Relaxed structures from a DFT study of a Si vacancy near the interface of SiO2 on Si0.75Ge0.25(110) strained to Si

They can include metastable forms and reference structures, such as a clean host or a free molecule. Learned potentials proposed many of the starting structures, and made any amorphous part.

A periodic cell (Ge24H6O73Si127, charge -1, net moment 1 μB), relaxed in r2SCAN:
230
Lattice="10.8886 0 0 0 11.5491 0 -0.1192 0.8476 31.2664" pbc="T T T"
Si 1.475 0.366 0.649
Si 1.493 4.14 0.56
Si 7.957 6.125 0.647
Si 7.928 2.205 0.652
Si 2.85 6.082 0.694
Si 1.449 7.943 0.678
Si 2.71 9.928 0.739
Si 2.885 2.245 0.793
Si 6.674 4.179 0.848
Si 8.062 9.981 0.825
Si 6.622 0.263 0.877
Si 6.699 8.082 0.86
Si 10.878 0.359 2.544
Si 9.478 2.257 2.476
Si 0.001 4.177 2.468
Si 9.472 6.084 2.49
Ge 0.002 8.007 2.596
Si 9.523 9.98 2.645
Si 4.014 6.103 2.725
Si 3.971 9.964 2.729
Si 5.339 0.3 2.808
Si 4.032 2.231 2.807
Ge 5.386 4.176 2.817
Ge 5.379 8.053 2.812
Si 8.143 2.257 4.486
Si 1.274 4.219 4.497
Si 8.167 6.109 4.522
Si 1.214 0.336 4.597
Si 2.655 6.107 4.617
Si 1.291 8.008 4.637
Ge 8.17 9.966 4.634
Si 6.767 0.353 4.651
Ge 2.601 2.256 4.668
Si 6.83 4.185 4.67
Si 6.787 8.022 4.707
Ge 2.631 9.976 4.679
Ge 9.417 2.247 6.522
Ge 10.86 4.198 6.495
Si 4.069 6.104 6.519
Si 9.485 6.141 6.478
Si 5.473 0.34 6.621
Si 10.812 0.33 6.572
Ge 4.045 2.258 6.628
Si 5.452 4.195 6.573
Si 10.848 8.036 6.572
Si 5.38 8.06 6.613
Si 4.026 10.02 6.643
Si 9.501 9.951 6.616
Ge 8.099 6.118 8.428
Si 6.875 0.409 8.53
Si 6.803 4.119 8.474
Si 1.291 4.169 8.505
Ge 2.706 6.09 8.483
Si 1.335 8.057 8.496
Si 6.736 8.072 8.535
Si 8.131 9.969 8.533
Si 2.65 2.276 8.568
Si 8.297 2.324 8.641
Si 2.626 10.006 8.583
Ge 1.131 0.43 8.662
Si 10.682 3.924 10.297
Ge 5.46 4.099 10.442
Si 4.091 6.066 10.427
Ge 9.577 6.056 10.362
Si 0.012 8.054 10.435
Ge 5.435 11.827 10.447
Si 4.013 2.2 10.468
Si 5.407 7.989 10.478
Si 4.027 9.896 10.476
Si 9.498 9.953 10.458
Si 10.5 0.525 10.709
Si 8.496 1.9 12.057
Si 1.229 4.051 12.229
Si 7.009 3.88 12.254
Ge 2.647 5.998 12.312
Ge 8.162 5.967 12.335
Si 2.653 2.178 12.38
Si 6.737 7.895 12.425
Si 1.322 7.995 12.392
Ge 8.14 9.793 12.404
Si 2.683 9.901 12.406
Si 1.288 11.81 12.378
Si 6.846 11.79 12.382
Ge 9.541 2.142 14.207
Si 5.562 3.956 14.199
Si 0.02 4.091 14.245
Ge 4.155 5.953 14.246
Si 4.087 2.132 14.256
Si 9.545 6.009 14.277
Si -0.012 7.93 14.337
Si 5.453 11.787 14.287
Si 5.416 7.963 14.367
Si 9.502 9.817 14.378
Si 4.048 9.885 14.356
Ge 0.049 11.73 14.409
Si 1.478 4.043 16.105
Si 2.821 2.127 16.232
Ge 8.222 2.142 16.236
Si 6.767 4.038 16.209
Si 2.787 5.951 16.206
Ge 8.096 6.01 16.173
Si 6.77 11.781 16.233
Ge 1.361 7.909 16.32
Si 8.088 9.856 16.257
Si 6.693 7.968 16.368
Si 2.756 9.868 16.366
Si 1.408 11.796 16.36
Si 0.214 4.151 18.023
Si 9.548 5.902 18.022
Si 9.694 2.285 18.147
Si 4.145 2.141 18.19
Si 5.477 4.064 18.187
Si 4.06 5.935 18.168
Si 10.709 7.932 18.213
Si 9.439 9.931 18.155
Si 5.479 11.752 18.196
Si -0.002 11.775 18.258
Si 5.301 7.898 18.356
Si 4.023 9.931 18.381
H 3.223 2.141 19.366
O 8.679 2.719 19.383
O 8.658 5.472 19.355
O 6.432 4.074 19.544
O 1.056 4.291 19.458
O 3.125 5.926 19.528
O 6.476 11.696 19.514
O 8.578 10.07 19.57
O 0.844 11.552 19.658
O 6.107 7.625 19.797
O 3.135 10.251 19.755
Si 8.003 4.097 19.912
Si 1.925 5.293 20.393
Si 0.301 7.884 20.497
Si 7.46 10.828 20.451
Si 1.782 10.612 20.587
O 1.034 6.507 20.98
O 1.097 9.208 21.003
H 9.865 7.911 21.148
Si 6.121 8.164 21.314
O 6.673 9.685 21.29
O 8.263 4.108 21.486
O 8.1 11.868 21.514
O 2.509 4.474 21.649
O 4.641 8.21 21.995
O 1.976 11.424 21.967
O 6.989 7.191 22.3
O 3.105 2.077 22.591
O 4.961 3.961 22.566
Si 3.364 3.667 22.725
Si 8.73 4.583 22.935
Si 7.71 0.815 23.002
O 6.617 1.997 23.008
O 9.193 6.143 23.016
Si 2.088 0.957 23.16
O 9.973 3.699 23.443
Si 8.109 7.259 23.486
O 0.712 1.671 23.641
Si 6.091 3.401 23.598
Si 4.457 8.33 23.6
O 8.429 8.853 23.655
O 9.037 1.256 23.787
O 7.378 4.361 23.825
O 7.019 11.146 23.778
O 3.22 9.28 23.975
Si 10.215 2.277 24.183
O 4.116 6.861 24.216
O 2.939 4.049 24.253
O 5.832 8.906 24.25
Si 7.24 9.697 24.409
O 2.686 11.769 24.479
H 0.383 9.183 24.808
O 0.793 10.05 24.823
O 5.341 3.268 25.04
Si 2.39 10.253 24.97
O 7.83 6.846 25.05
Si 3.892 3.798 25.55
O 10.12 2.541 25.789
Si 3.609 6.703 25.752
O 2.008 6.983 25.861
O 7.608 9.918 25.969
O 10.291 7.185 26.121
O 9.09 4.9 26.343
O 3.993 5.232 26.305
Si 8.816 6.494 26.291
O 3.253 2.689 26.517
O 2.865 10.009 26.505
H 6.692 12.259 26.461
O 4.381 7.841 26.589
Si 0.803 7.062 26.938
Si 9.466 3.451 26.962
Si 6.781 10.896 26.984
O 5.315 10.28 27.163
Si 4.081 9.276 27.281
O 8.124 2.827 27.632
O 8.141 7.065 27.64
O 1.371 1.335 27.81
O 0.865 5.779 27.887
O 1.003 8.329 27.907
Si 2.65 2.305 27.955
O 10.483 3.596 28.217
O 7.478 10.902 28.441
O 9.861 12.062 28.564
O 2.18 3.663 28.71
O 9.679 9.462 28.724
Si 0.792 4.485 28.831
O 3.859 8.912 28.844
O 3.744 1.519 28.855
O 7.386 4.988 28.924
Si 7.449 3.389 29
Si 7.428 6.587 29.006
Si 0.534 12.157 28.984
O 5.922 2.884 29.083
O 5.92 7.183 29.09
Si 0.353 9.215 29.077
O 1.109 10.648 29.137
Si 8.927 10.846 29.108
Si 4.795 2.109 29.935
Si 4.765 8.025 29.864
O 8.301 2.947 30.317
O 8.314 7.024 30.302
O 0.653 1.367 30.411
O 0.55 4.897 30.374
O 0.471 8.553 30.542
O 3.773 7.024 30.664
O 8.844 10.944 30.711
O 5.515 0.954 30.803
O 3.979 3.096 30.922
O 5.509 9.047 30.867
H 3.539 10.795 30.867
H 5.591 5.072 30.986

A periodic cell (Ge24H6O73Si127), relaxed in r2SCAN:
230
Lattice="10.8886 0 0 0 11.5491 0 -0.1192 0.8476 31.2664" pbc="T T T"
Si 1.489 0.273 0.632
Si 7.934 2.107 0.646
Si 1.5 4.044 0.556
Si 7.959 6.027 0.644
Si 2.854 5.984 0.68
Si 1.451 7.845 0.653
Si 2.715 9.827 0.712
Si 2.893 2.152 0.792
Si 6.705 7.984 0.844
Si 8.075 9.882 0.799
Si 6.628 0.162 0.853
Si 6.683 4.078 0.854
Si -0.001 0.237 2.521
Si 9.489 2.136 2.482
Si 0.015 4.055 2.475
Si 9.477 5.951 2.488
Ge 0.01 7.874 2.581
Si 9.537 9.855 2.611
Si 4.021 5.975 2.714
Si 3.985 9.842 2.694
Si 5.342 0.188 2.785
Si 4.037 2.119 2.81
Ge 5.401 4.054 2.83
Ge 5.38 7.924 2.79
Si 8.158 2.117 4.499
Si 1.281 4.087 4.513
Si 8.17 5.955 4.522
Si 1.241 0.195 4.558
Si 6.767 0.223 4.628
Si 2.687 5.96 4.624
Si 1.313 7.863 4.616
Ge 2.648 9.831 4.639
Ge 8.15 9.822 4.562
Ge 2.608 2.124 4.675
Si 6.824 4.026 4.705
Si 6.798 7.867 4.67
Ge 9.47 2.084 6.522
Ge -0.025 4.073 6.52
Si 4.117 5.94 6.531
Si 9.491 6.013 6.474
Si 10.862 7.901 6.541
Si 9.486 9.803 6.51
Si 10.83 11.688 6.512
Si 5.457 0.195 6.59
Si 5.465 3.989 6.641
Si 5.427 7.903 6.585
Si 4.07 9.841 6.575
Ge 3.974 2.07 6.694
Ge 8.118 6.005 8.435
Si 1.322 4.013 8.514
Ge 2.746 5.933 8.478
Si 1.372 7.874 8.452
Si 6.763 7.976 8.528
Si 2.707 9.79 8.504
Si 8.183 9.856 8.451
Si 6.825 11.774 8.508
Si 8.274 2.07 8.607
Si 6.847 3.998 8.559
Si 2.508 2.006 8.657
Ge 1.028 11.517 8.658
Si 9.819 10.084 10.138
Si 4.109 6.083 10.43
Ge 9.538 6.075 10.403
Si 0.052 8.023 10.384
Ge 5.412 11.81 10.445
Si 3.974 2.172 10.486
Si 0.006 4.085 10.455
Ge 5.413 4.086 10.462
Si 5.438 8.007 10.472
Si 4.006 9.877 10.464
Si 9.705 2.066 10.586
Si 1.133 0.484 12.233
Ge 8.363 10.046 12.216
Ge 2.709 6.148 12.349
Si 2.574 10.07 12.329
Si 2.666 2.24 12.424
Si 8.179 2.23 12.352
Si 6.801 4.132 12.402
Si 1.359 4.191 12.374
Ge 8.14 6.104 12.381
Si 1.314 8.096 12.374
Si 6.853 8.12 12.356
Si 6.822 11.872 12.377
Si 4.08 2.227 14.306
Ge 9.519 2.282 14.309
Si 5.447 4.131 14.323
Si 0.021 4.213 14.304
Si 9.537 6.125 14.306
Ge 4.164 6.161 14.297
Si -0.017 8.043 14.327
Si 5.463 8.162 14.311
Si 9.524 9.949 14.32
Si 3.978 10.024 14.306
Si 5.442 11.873 14.297
Ge 0.044 11.867 14.351
Si 1.493 4.174 16.143
Si 2.771 6.114 16.235
Ge 8.074 6.134 16.188
Si 8.107 9.976 16.213
Si 6.761 11.88 16.248
Si 2.803 2.23 16.266
Ge 8.188 2.261 16.304
Si 6.743 4.165 16.268
Ge 1.324 8.035 16.334
Si 6.688 8.112 16.35
Si 2.727 9.986 16.343
Si 1.374 11.916 16.343
Si 9.526 6.004 18.042
Si 0.207 4.257 18.054
Si 9.428 10.022 18.142
Si 4.13 2.24 18.22
Si 9.68 2.385 18.185
Si 5.454 4.172 18.238
Si 4.046 6.05 18.197
Si 10.689 8.029 18.234
Si 5.458 11.846 18.209
Si -0.022 11.869 18.265
Si 5.302 8.004 18.353
Si 4.007 10.024 18.363
H 3.209 2.225 19.397
O 8.669 2.816 19.416
O 8.63 5.565 19.363
O 1.047 4.394 19.484
O 3.102 6.048 19.548
O 8.514 10.139 19.517
O 6.434 11.778 19.538
O 6.411 4.168 19.589
O 0.851 11.638 19.645
O 3.115 10.309 19.734
O 6.115 7.717 19.784
Si 7.987 4.192 19.944
Si 1.923 5.388 20.426
Si 7.433 10.893 20.447
Si 0.285 7.965 20.521
Si 1.776 10.688 20.58
O 1.021 6.594 21.014
O 1.074 9.298 21.005
H 9.843 7.99 21.158
Si 6.127 8.221 21.318
O 6.664 9.748 21.297
O 8.267 4.194 21.508
O 8.109 11.914 21.502
O 2.53 4.553 21.66
O 4.646 8.243 21.993
O 1.996 11.489 21.955
O 7.009 7.246 22.29
O 3.119 2.134 22.584
O 4.975 4.014 22.578
Si 3.377 3.724 22.731
Si 7.721 0.854 22.995
O 6.634 2.041 22.99
Si 8.741 4.63 22.967
O 9.204 6.189 23.044
Si 2.114 1.006 23.162
O 9.984 3.736 23.453
Si 8.111 7.302 23.499
O 0.735 1.712 23.639
Si 6.102 3.433 23.603
Si 4.456 8.355 23.601
O 8.429 8.894 23.675
O 9.058 1.287 23.765
O 7.387 4.391 23.849
O 7.029 11.191 23.777
O 3.213 9.296 23.977
Si 10.232 2.305 24.175
O 4.127 6.878 24.204
O 5.829 8.946 24.245
O 2.947 4.079 24.264
Si 7.233 9.742 24.414
O 2.714 11.799 24.47
H 0.376 9.249 24.841
O 0.801 10.109 24.828
O 5.346 3.265 25.037
Si 2.401 10.286 24.972
O 7.825 6.87 25.059
Si 3.903 3.804 25.554
Si 3.619 6.699 25.737
O 10.137 2.539 25.784
O 2.012 6.944 25.844
O 7.588 9.954 25.976
O 10.295 7.141 26.13
O 9.061 4.875 26.335
O 4.024 5.238 26.306
Si 8.809 6.473 26.289
H 6.639 0.722 26.514
O 3.258 2.692 26.517
O 2.874 10.025 26.508
O 4.377 7.846 26.573
Si 0.816 7.021 26.928
Si 9.465 3.433 26.954
Si 6.759 10.902 27.014
O 5.309 10.263 27.226
Si 4.069 9.263 27.292
O 8.138 2.779 27.628
O 8.14 7.024 27.65
O 1.383 1.298 27.798
Si 2.658 2.275 27.946
O 0.892 5.754 27.903
O 1.023 8.301 27.879
O 10.481 3.581 28.209
O 7.486 10.886 28.457
O 9.877 12.019 28.557
O 2.182 3.617 28.726
O 9.691 9.416 28.701
O 3.752 1.474 28.836
Si 0.798 4.45 28.83
O 3.843 8.847 28.847
O 7.394 4.923 28.936
Si 7.467 3.325 29.001
Si 7.426 6.523 29.003
Si 0.551 12.11 28.967
O 5.943 2.813 29.097
O 5.914 7.106 29.084
Si 0.365 9.167 29.055
O 1.122 10.599 29.135
Si 8.944 10.8 29.094
Si 4.755 7.949 29.849
Si 4.806 2.032 29.926
O 8.321 2.875 30.319
O 8.313 6.95 30.306
O 0.671 1.31 30.401
O 0.545 4.832 30.382
O 0.48 8.481 30.514
O 3.774 6.937 30.653
O 8.872 10.871 30.702
O 5.517 0.86 30.785
H 3.541 10.691 30.838
O 3.997 3.004 30.937
O 5.507 8.957 30.864
H 5.578 4.972 31.013

A periodic cell (Ge24H6O73Si127), relaxed in r2SCAN:
230
Lattice="10.8886 0 0 0 11.5491 0 -0.1192 0.8476 31.2664" pbc="T T T"
Si 1.514 4.099 0.573
Si 7.98 6.101 0.646
Si 1.5 0.336 0.65
Si 7.943 2.175 0.707
Si 2.874 6.04 0.708
Si 1.481 7.908 0.678
Si 2.737 9.897 0.741
Si 2.91 2.212 0.802
Si 8.081 9.949 0.826
Si 6.641 0.229 0.895
Si 6.7 4.154 0.871
Si 6.71 8.05 0.859
Si 0.011 0.319 2.542
Si 0.024 4.125 2.493
Si 9.507 6.036 2.485
Si 9.494 2.212 2.573
Ge 0.033 7.96 2.596
Si 9.553 9.935 2.64
Si 4.034 6.046 2.75
Si 3.994 9.925 2.735
Si 5.364 0.266 2.828
Si 4.056 2.194 2.815
Ge 5.424 4.127 2.849
Ge 5.392 8.005 2.816
Si 1.272 4.157 4.538
Si 8.21 6.053 4.513
Si 1.23 0.293 4.585
Si 8.184 2.201 4.65
Si 2.674 6.041 4.648
Si 1.313 7.951 4.643
Ge 8.196 9.914 4.621
Si 6.801 0.302 4.667
Ge 2.62 2.211 4.669
Si 6.875 4.136 4.706
Si 6.836 7.957 4.684
Ge 2.647 9.922 4.679
Si 4.111 6.047 6.54
Si 9.494 6.084 6.488
Si 5.481 0.276 6.603
Si 10.836 0.273 6.561
Ge 4.098 2.215 6.601
Si 5.504 4.134 6.6
Ge 10.859 4.14 6.559
Si 5.457 7.979 6.592
Si 10.845 7.985 6.561
Si 4.099 9.911 6.6
Si 9.511 9.907 6.605
Ge 9.428 2.18 6.805
Ge 1.363 0.291 8.483
Si 2.721 2.239 8.524
Si 1.354 4.125 8.51
Ge 8.128 6.05 8.45
Ge 2.72 6.076 8.481
Si 1.312 8.004 8.481
Si 6.773 8.016 8.544
Si 2.725 9.859 8.513
Si 8.147 9.924 8.522
Si 6.777 0.286 8.567
Si 6.776 4.096 8.575
Si 8.096 2.181 9
Si 0.004 0.41 10.433
Si -0.002 3.89 10.393
Ge 9.571 5.964 10.396
Si 4.048 6.137 10.435
Si 0.003 8.026 10.435
Si 9.53 10.006 10.419
Si 4.002 2.21 10.469
Ge 5.352 4.169 10.468
Si 5.44 7.995 10.48
Si 3.996 9.836 10.476
Ge 5.332 11.776 10.452
Si 8.09 2.173 11.828
Si 1.329 4.116 12.303
Ge 2.669 6.089 12.349
Si 1.357 11.831 12.339
Si 6.754 11.86 12.347
Si 2.691 2.207 12.403
Si 6.785 4.077 12.351
Ge 8.135 6.037 12.354
Si 1.279 8.03 12.409
Si 6.765 8.001 12.419
Si 2.688 9.889 12.414
Ge 8.155 9.928 12.367
Ge 9.477 2.224 13.929
Si -0.011 4.144 14.219
Si 4.068 2.182 14.297
Si 5.448 4.067 14.3
Ge 4.119 6.071 14.304
Si 9.518 6.062 14.285
Si -0.055 7.988 14.343
Ge -0.006 11.812 14.293
Si 5.426 11.842 14.296
Si 5.437 8.041 14.374
Si 4.038 9.932 14.363
Si 9.477 9.886 14.354
Ge 8.223 2.205 16.07
Si 1.437 4.093 16.094
Si 2.778 2.179 16.246
Si 6.752 4.09 16.235
Si 2.721 6.027 16.224
Ge 8.069 6.063 16.176
Si 8.072 9.921 16.241
Si 6.766 11.849 16.216
Ge 1.308 7.978 16.33
Si 2.701 9.941 16.341
Si 1.338 11.871 16.289
Si 6.686 8.03 16.377
Si 9.663 2.338 18.048
Si 0.186 4.207 18.02
Si 9.514 5.951 18.026
Si 9.408 9.979 18.146
Si 4.115 2.188 18.2
Si 5.453 4.11 18.214
Si 4.025 5.981 18.172
Si 10.664 7.982 18.216
Si -0.042 11.825 18.218
Si 5.465 11.812 18.182
Si 5.264 7.952 18.346
Si 3.992 9.998 18.35
O 8.556 2.756 19.206
O 8.61 5.508 19.341
H 3.2 2.176 19.381
O 1.031 4.335 19.448
O 3.113 5.95 19.543
O 8.538 10.108 19.547
O 6.439 11.727 19.51
O 6.379 4.139 19.592
O 0.836 11.613 19.6
O 3.121 10.321 19.728
O 6.066 7.676 19.783
Si 7.971 4.116 19.879
Si 1.898 5.328 20.401
Si 7.428 10.86 20.445
Si 0.276 7.932 20.493
Si 1.758 10.673 20.551
O 1.01 6.554 20.966
O 1.08 9.263 20.953
H 9.847 7.968 21.157
Si 6.094 8.193 21.311
O 6.65 9.713 21.284
O 8.362 4.037 21.426
O 8.083 11.895 21.501
O 2.461 4.505 21.661
O 1.936 11.465 21.939
O 4.617 8.234 21.992
O 6.965 7.209 22.282
O 4.922 3.975 22.54
O 3.069 2.099 22.583
Si 3.329 3.687 22.725
Si 8.737 4.579 22.887
O 9.172 6.147 22.946
Si 7.686 0.832 22.992
O 6.576 1.999 22.979
Si 2.063 0.972 23.155
O 9.966 3.728 23.476
Si 8.097 7.253 23.462
O 0.686 1.674 23.643
Si 6.065 3.413 23.556
Si 4.442 8.339 23.602
O 8.414 8.848 23.646
O 7.354 4.379 23.728
O 9.003 1.297 23.777
O 7.019 11.152 23.769
O 3.203 9.281 23.984
Si 10.197 2.291 24.19
O 4.114 6.864 24.209
O 5.821 8.915 24.245
O 2.927 4.056 24.262
Si 7.232 9.701 24.401
O 2.673 11.773 24.461
H 0.375 9.195 24.87
O 0.787 10.062 24.855
O 5.346 3.29 25.013
O 7.85 6.817 25.027
Si 2.386 10.263 24.981
Si 3.899 3.803 25.545
Si 3.613 6.701 25.746
O 10.119 2.522 25.802
O 2.011 6.97 25.858
O 7.602 9.918 25.961
O 10.297 7.146 26.133
O 4.003 5.234 26.305
Si 8.816 6.465 26.284
O 9.071 4.87 26.357
O 3.283 2.687 26.521
O 2.883 10.023 26.512
H 6.675 12.251 26.47
O 4.384 7.841 26.582
Si 0.814 7.041 26.942
Si 9.479 3.431 26.98
Si 6.785 10.888 26.99
O 5.33 10.261 27.211
Si 4.085 9.266 27.291
O 8.133 7.039 27.631
O 8.16 2.794 27.685
O 1.41 1.317 27.818
O 0.899 5.774 27.913
O 1.013 8.321 27.896
Si 2.685 2.294 27.958
O 10.513 3.588 28.219
O 7.508 10.9 28.436
O 9.896 12.045 28.572
O 2.21 3.646 28.724
O 9.701 9.444 28.743
Si 0.822 4.469 28.84
O 3.785 1.51 28.855
O 3.857 8.871 28.851
O 7.434 4.963 28.971
Si 7.443 6.564 29.008
Si 0.569 12.137 28.985
O 5.972 2.863 29.139
Si 7.499 3.365 29.053
O 5.927 7.139 29.097
Si 0.378 9.196 29.079
Si 8.951 10.834 29.109
O 1.138 10.626 29.15
Si 4.774 7.988 29.863
Si 4.825 2.083 29.951
O 8.326 7.022 30.304
O 0.686 1.346 30.415
O 8.347 2.931 30.382
O 0.572 4.864 30.39
O 0.51 8.521 30.541
O 3.796 6.986 30.683
O 8.856 10.933 30.714
O 5.527 0.921 30.829
O 4.004 3.067 30.939
O 5.525 9.011 30.866
H 3.568 10.767 30.871
H 5.6 5.031 31.025

A periodic cell (Ge24H6O73Si127), relaxed in r2SCAN:
230
Lattice="10.8886 0 0 0 11.5491 0 -0.1192 0.8476 31.2664" pbc="T T T"
Si 1.512 4.16 0.544
Si 1.497 0.386 0.643
Si 7.986 6.155 0.641
Si 7.95 2.228 0.659
Si 2.873 6.101 0.689
Si 1.476 7.964 0.677
Si 2.734 9.951 0.737
Si 2.905 2.267 0.787
Si 6.704 4.207 0.849
Si 8.084 10.006 0.821
Si 6.647 0.288 0.889
Si 6.722 8.108 0.851
Si 0.015 0.382 2.545
Si 9.507 2.281 2.487
Si 0.025 4.203 2.45
Si 9.504 6.116 2.485
Ge 0.04 8.038 2.605
Si 9.548 10.003 2.644
Si 4.046 6.132 2.718
Si 3.997 9.993 2.728
Si 5.364 0.329 2.822
Si 4.056 2.255 2.801
Ge 5.41 4.2 2.815
Ge 5.404 8.083 2.803
Si 8.16 2.286 4.495
Si 1.318 4.254 4.456
Si 8.187 6.141 4.508
Si 1.241 0.364 4.596
Si 2.694 6.138 4.611
Si 1.335 8.047 4.646
Ge 8.191 9.99 4.631
Si 6.796 0.381 4.665
Ge 2.631 2.282 4.664
Si 6.853 4.216 4.67
Si 6.804 8.05 4.702
Ge 2.679 10.022 4.693
Ge 0.005 4.247 6.429
Ge 9.479 2.29 6.51
Si 4.09 6.124 6.524
Si 9.501 6.179 6.461
Si 10.839 0.346 6.571
Ge 4.072 2.282 6.631
Si 5.482 4.214 6.575
Si -0.018 8.066 6.565
Si 5.393 8.09 6.605
Si 9.516 9.977 6.613
Si 5.557 0.408 6.671
Si 4.083 10.071 6.664
Si 1.299 4.163 8.435
Ge 8.092 6.202 8.399
Si 6.814 4.203 8.5
Ge 2.707 6.095 8.478
Si 1.344 8.063 8.493
Si 6.721 8.134 8.534
Si 8.155 10.005 8.54
Si 6.987 0.498 8.618
Si 2.66 2.272 8.559
Si 2.656 10 8.582
Ge 1.163 0.411 8.652
Si 8.43 2.507 8.665
Si 10.563 3.913 10.12
Ge 9.527 6.069 10.345
Si 4.071 6.062 10.427
Si 0.023 8.026 10.435
Ge 5.447 0.294 10.462
Si 4.008 2.204 10.466
Ge 5.451 4.106 10.455
Si 5.397 7.986 10.482
Si 4.036 9.902 10.481
Si 9.494 9.907 10.471
Si 10.561 0.432 10.699
Si 8.419 1.891 12.135
Si 1.115 3.951 12.171
Si 6.967 3.877 12.287
Ge 2.57 5.929 12.269
Ge 8.14 5.952 12.34
Si 2.626 2.145 12.363
Si 6.716 7.88 12.428
Si 1.306 7.961 12.399
Ge 8.125 9.776 12.415
Si 2.686 9.859 12.413
Si 1.292 11.761 12.398
Si 6.811 11.761 12.418
Ge 9.511 2.113 14.243
Si 5.518 3.935 14.219
Si -0.021 4.061 14.233
Ge 4.087 5.909 14.231
Si 4.047 2.111 14.258
Si 9.522 5.99 14.276
Si -0.03 7.907 14.345
Si 5.41 11.759 14.309
Si 5.373 7.919 14.357
Si 4.022 9.85 14.374
Si 9.48 9.791 14.387
Ge 0.027 11.702 14.416
Si 1.445 4.018 16.094
Si 2.789 2.104 16.238
Si 6.735 4.016 16.222
Si 2.753 5.926 16.211
Ge 8.071 5.982 16.169
Si 6.734 11.753 16.246
Ge 8.183 2.112 16.26
Ge 1.331 7.884 16.333
Si 8.049 9.824 16.255
Si 6.655 7.93 16.361
Si 2.728 9.84 16.378
Si 1.383 11.77 16.368
Si 0.184 4.127 18.022
Si 9.521 5.88 18.022
Si 4.114 2.119 18.196
Si 9.666 2.26 18.162
Si 5.447 4.042 18.206
Si 4.033 5.916 18.176
Si 10.678 7.91 18.222
Si 9.404 9.905 18.154
Si 5.449 11.731 18.211
Si -0.033 11.746 18.264
Si 5.279 7.876 18.364
Si 3.998 9.907 18.393
O 8.614 5.451 19.338
H 3.182 2.118 19.366
O 8.648 2.698 19.387
O 1.042 4.268 19.442
O 3.087 5.923 19.523
O 6.453 11.687 19.519
O 6.402 4.047 19.559
O 8.547 10.055 19.564
O 0.815 11.512 19.657
O 6.095 7.611 19.796
O 3.107 10.225 19.76
Si 7.976 4.077 19.92
Si 1.899 5.27 20.393
Si 0.274 7.861 20.51
Si 7.44 10.819 20.457
Si 1.757 10.587 20.599
O 0.993 6.474 20.979
O 1.078 9.18 21.014
H 9.832 7.897 21.148
Si 6.109 8.15 21.317
O 6.653 9.675 21.288
O 8.266 4.101 21.485
O 8.091 11.86 21.509
O 2.497 4.453 21.64
O 4.629 8.194 21.992
O 1.954 11.412 21.966
O 6.985 7.182 22.298
O 3.099 2.063 22.582
O 4.952 3.953 22.557
Si 3.357 3.653 22.721
Si 8.728 4.582 22.936
Si 7.706 0.814 22.999
O 6.618 2 22.998
O 9.191 6.142 23.009
Si 2.081 0.948 23.159
O 9.968 3.698 23.445
Si 8.107 7.257 23.483
O 0.709 1.669 23.637
Si 6.087 3.401 23.59
Si 4.452 8.324 23.599
O 8.422 8.852 23.644
O 9.036 1.253 23.78
O 7.37 4.367 23.816
O 7.013 11.146 23.773
O 3.213 9.272 23.97
Si 10.212 2.274 24.181
O 2.936 4.037 24.249
O 4.121 6.857 24.219
O 5.828 8.905 24.242
Si 7.235 9.697 24.403
O 2.682 11.761 24.475
H 0.379 9.176 24.81
O 0.791 10.042 24.834
O 5.342 3.269 25.033
O 7.839 6.846 25.05
Si 2.389 10.245 24.97
Si 3.894 3.797 25.545
O 10.121 2.537 25.788
Si 3.618 6.705 25.756
O 2.02 7.001 25.863
O 7.608 9.918 25.962
O 10.304 7.193 26.118
O 9.105 4.905 26.343
O 3.989 5.23 26.304
Si 8.831 6.498 26.287
O 3.267 2.686 26.519
O 2.874 10.005 26.502
H 6.699 12.264 26.451
O 4.398 7.839 26.594
Si 0.814 7.073 26.937
Si 9.482 3.455 26.96
Si 6.788 10.902 26.976
O 5.324 10.286 27.169
Si 4.093 9.277 27.278
O 8.143 2.837 27.645
O 8.161 7.073 27.638
O 1.395 1.337 27.818
O 0.882 5.782 27.878
O 1.008 8.331 27.921
Si 2.671 2.31 27.96
O 10.504 3.597 28.213
O 7.492 10.915 28.433
O 9.879 12.074 28.559
O 2.2 3.668 28.716
O 9.688 9.472 28.737
Si 0.811 4.491 28.821
O 3.872 8.917 28.844
O 3.768 1.533 28.867
O 7.416 5.002 28.948
Si 7.478 3.403 29.012
Si 7.453 6.602 29.006
Si 0.55 12.165 28.986
O 5.952 2.898 29.104
O 5.946 7.196 29.097
Si 0.362 9.223 29.085
Si 8.939 10.863 29.101
O 1.121 10.655 29.152
Si 4.817 2.127 29.943
Si 4.787 8.04 29.86
O 8.332 2.963 30.333
O 8.341 7.049 30.302
O 0.663 1.378 30.415
O 0.569 4.912 30.366
O 0.481 8.569 30.557
O 3.803 7.037 30.67
O 8.856 10.976 30.707
O 5.528 0.976 30.828
O 4.004 3.121 30.928
O 5.527 9.066 30.866
H 3.571 10.818 30.872
H 5.614 5.096 30.996
